crystal  symmetry  system  functional  calculated bandgap energy [eV]  expt.
titanium platinum phosphide TiPt5P  P4/mmm  -  HSE06  0.00  -
Rb2GeBr3Cl2I  Cm  ordered Cm structure with 50% unlike-atom pairs  PBE0  2.02  -
chalcopyrite-type ZnSnSb2  -  under biaxial strain of -3% in the (110) plane, other dimensions fixed  HSE06  0.63  unstrained ZnSnSb2 (chalcopyrite, I-42d): band gap = 0.4 eV
Pd-Au-Pb compound Pd12AuPb3  P4/mmm  -  WC  0.00  -